Simulation summary

PBE0-D3(BJ) predicts that gaseous Y(NEtMe)3 has an interatomic distance between the central yttrium atom and the nitrogen atom of the ligand of 2.161 angstrom, an IAO atomic charge at the Y center of 1.20 e and a net Bader charge on the Y center of 2.07 e.